SnSiS₂Se₂ [P1, No. 1] by DFT (PBEsol) => formation energy referenced to the P1 phases of SiSSe and SnSSe -16.87 meV per atom
SnSi3S4Se4 [P1] by DFT (PBEsol) => formation energy referenced to the P1 phases of SiSSe and SnSSe -5.376 meV per atom